Computed values

r2SCAN gives TlBi3F10 in Fm-3m a first-neighbor distance r(Bi–F) of 2.28 angstrom and a first-neighbor distance r(Tl–F) of 2.84 angstrom.
r²SCAN+rVV10 predicts that Te1 Zn1 in P42/mnm has a hull distance of 67 meV atom⁻¹, a cohesive energy of 2.56 eV per atom, a ρ of 5.42 g/cm^3 and a formation energy with SOC of -0.458 eV per atom. Experiment gives Te1 Zn1 (F-43m) a cohesive energy of 109 kcal/mol and a formation enthalpy of -28.1 kcal/mol (298 K). Experiment gives Te1 Zn1 (cubic, F-43m) a density of 5.636 g/cm³ (single crystal, 298 K).